DFT results

clean Ru(0001) surface, reaction HfCl4 → HfCl3* + Cl* at a full inhibitor layer of 3-hexyne (bound by hexyne → C6H9* + ½ H2; 3.2 per nm²), surface cell area 1.57 nm² by r²SCAN+rVV10 (remark: an unconfirmed saddle) -> Bader charge of the reacting Ru atom at the transition state 0.21 e, Bader charge of the reacting Hf atom at the transition state 2.36 e, Bader charge of the reacting Cl atom at the transition state -0.61 e